Crystal & Space group & Case & Method & Remark & Result & experimental value \\
\hline
AlGa$_{2}$La$_{4}$ & R$\bar{3}$m & - & BLYP & - & N(E) within ~0.4 eV of E$_{F}$ 0.985 states/eV per atom & - \\
(010)-oriented AsFe$_{5}$ surface & Cmmm & 17.8 Å thick film & HSE06 & - & N(E) within ~0.2 eV of E$_{F}$ 0.362 states/eV per atom; spin polarisation in the vicinity of the Fermi level -19.26 %; highest spin moment of any atom 3.268 μB & - \\
CsF$_{7}$HI & P$\bar{1}$ & K incorporated on the Cs sublattice, 1 out of 4 & PBEsol & - & calculated maximum bandgap in the neighbourhood of the Fermi energy 4.812 eV; calculated E$_{gap}$ (HOMO-LUMO) 4.812 eV & - \\
(11$\bar{2}$0)-oriented Al$_{4}$CoCu$_{2}$ surface & R$\bar{3}$m & 4.1 Å thick film & PBEsol & - & work function 4.36 eV & - \\
Zn$_{3}$Zr$_{2}$ & Fdd2 & - & PBEsol & - & Debye temperature derived from elastic moduli 354.2 K & - \\
ScSe & P-6m2 & (11-20) surface, 9.0 Å film & rMS-RPBEl & - & N(E) within ~0.2 eV of E$_{F}$ 0.432 states/eV per atom & - \\
BrPZn$_{2}$ & P$\bar{4}$m2 & neutral Br-site vacancy, calculated in a cell of 32 atoms & r²SCAN & - & calculated maximum bandgap in the neighbourhood of the Fermi energy 0.960 eV; calculated E$_{gap}$ (HOMO-LUMO) 0.000 eV & - \\
Al$_{6}$SeTe$_{7}$ & Pm & - & PET-OMat-S (machine-learned potential) & doubtful: it includes the strain energy of another functional's geometry & ΔH$_{mix}$ relative to Al$_{3}$Se$_{4}$ (R$\bar{3}$m) and Al$_{3}$Te$_{4}$ (R$\bar{3}$m) 12.28 meV atom⁻¹ & - \\
Cu$_{5}$Sn & F$\bar{4}$3m & - & HISS & - & N(E) within ~0.4 eV of E$_{F}$ 0.313 states/eV per atom & - \\
M-type lutetium orthotantalate & C2/c & Co incorporated on the Ta sublattice, 1 out of 4 & PBEsol & - & net spin magnetic moment per cell 2 μB; highest spin moment of any atom 1.112 μB & - \\
(110)-oriented BaCuGa$_{2}$Pd surface & P4/nmm & 8.7 Å thick film & PBEsol & - & surface energy σ 0.91 J/m² & - \\
Zr2Cu2Si2AsP & P4mm & neutral P vacancy, 32-atom cell, from the pure elements & PBEsol & - & defect formation enthalpy ΔH$_{f}$ 2.53 eV & - \\
AlCr$_{5}$V$_{6}$ & C2/m & Mn incorporated on the vanadium sublattice (next to 1 Al, 7 Cr and 6 V), 1 out of 12 & PBEsol & - & N(E) within ~0.4 eV of E$_{F}$ 0.838 states/eV per atom & - \\
brownmillerite-type C2A & - & - & HSE06 & - & formation energy -3.16 eV per atom & Ca2Al2O5 (phase not stated): formation enthalpy -3.39 eV/atom (298 K) \\
HfMoO$_{4}$ & I4$_{1}$/amd & - & HSE06 & - & calculated maximum bandgap in the neighbourhood of the Fermi energy 3.108 eV; calculated E$_{gap}$ (HOMO-LUMO) 3.108 eV; highest spin moment of any atom 1.468 μB & - \\
ZrCuGeAs & P4/nmm & (100) surface, 9.2 Å film & HSE06 & doubtful: it includes the strain energy of another functional's geometry & surface energy σ 1.68 J/m² & - \\